| Crystal | Case | Theory | Remark | E_TS − E_IS, with the adsorbed state as initial state (IS) [eV] |
|---|---|---|---|---|
| bare W(110) surface | reaction Mo(C6H6)2 → C12H11Mo* + H* (by C-H scission) at a full inhibitor layer of aniline (bound by aniline → C6H6N* + ½ H2; 2.0 per nm²), A = 1.48 nm² per cell | r2SCAN+rVV10 | not checked against measurements; a spectator ligand has slipped on or left its metal; an unconfirmed saddle; other bonds change too | 1.28 |